CaPdO₃ (Cmcm) by PBEsol (remark: doubtful) → mean electronic relative permittivity 9.086, long-wavelength refractive index (mean over directions) 3.014
Cs₂Rb₂Mg₃CdP₄ (Fmm2) by PBEsol (remark: doubtful) → mean electronic relative permittivity 7.005, long-wavelength refractive index (mean over directions) 2.647
CsRbOsO2F4 (Cm), +3% biaxial strain in the (001) plane, other dimensions held by PBEsol (remark: doubtful) → mean electronic relative permittivity 2.589, long-wavelength refractive index (mean over directions) 1.609
Lu₄Te₃SeS₃ (C2) by AK13 → mean electronic relative permittivity 6.997, long-wavelength refractive index (mean over directions) 2.645